Simulation summary

DFT (PBE) predicts that NbO<sub>5</sub>Ta (Pm, monoclinic) (uniaxial [001] strain of +1%) has a directionally averaged hole effective mass (harmonic mean) of 1.920 m_e.